Task: estimate the PET-OMAD-S (machine-learned potential) result for beta-quartz silica (+0.5% strain applied along the [112̄0] axis).
Answer: E(ε) − E(0) 0.128 meV per atom and uniaxial stress σ (positive in tension) 0.599 GPa

Task: estimate the PBEsol result for cubic Fe₃Ni in Fm3̄m, cubic (at 3 GPa) (remark: doubtful).
Answer: DOS within ~0.2 eV of EF 1.223 states/eV per atom

Q: What does PBE give for cubic La₆Co₁₂PdZn₄ in Im3̄m, cubic?
A: The average volume per atom is 17.3 A^3/atom.

Q: What does PBEsol give for rhombohedral SnSi₄C₅ in R3m, rhombohedral (remark: without LO-TO splitting)?
A: The highest Γ-point phonon frequency is 920 cm^-1.

Task: estimate the LAK result for monoclinic Ag₃In₃SnSb in Pm, monoclinic (remark: doubtful: it includes the strain energy of another functional's geometry).
Answer: enthalpy of formation 0.14 eV atom⁻¹

Task: estimate the LDA result for orthorhombic PdNiGe₂ in Pmn2₁, orthorhombic (+1% strain applied along the [001] axis).
Answer: DOS within ~0.2 eV of EF 0.342 states/eV per atom

Task: estimate the PBEsol result for monoclinic GeSi₅N₈ in Pm, monoclinic ((010)-plane biaxial strain: -0.5%).
Answer: a 7.640 Å, unit-cell parameter b 2.945 Å, lattice parameter c 7.663 Å, volumetric mass density 3.608 g/cm³, mean nearest-neighbor separation 1.737 Å and min. Si–1NN distance 1.715 Å

Q: What does PET-OMat-S (machine-learned potential) give for trigonal InGaPAs in P3m1, trigonal (-3% strain along the [0001] axis, no transverse cell relaxation)?
A: The E(ε) − E(0) is 9.234 meV per atom and the uniaxial stress σ (positive in tension) is -4.028 GPa.

Task: estimate the LDA result for an atomically thin sheet of Ca₂CuO₂Br₂ (ε_biax = +2.4% in plane).
Answer: DOS within ~0.2 eV of EF 0.156 states/eV per atom, E(ε) − E(0) 14.04 meV per atom and average in-plane stress (tensile positive) 4.214 N/m

Q: What does revPBE give for orthorhombic TaVN₂ in Pmm2, orthorhombic (-3% strain applied along the [100] axis)?
A: The average volume per atom is 9.8 A^3/atom.

Task: estimate the PBE+D3(BJ) result for cubic cesium tin(IV) iodide (Cs₂SnI₆) in Fm3̄m, cubic (remark: without LO-TO splitting).
Answer: highest Γ-point phonon frequency 154 cm^-1

Task: estimate the MACE-MPA-0 (machine-learned potential) result for cubic KLaHfTiO₆ in F4̄3m, cubic.
Answer: enthalpy of formation -3.25 eV atom⁻¹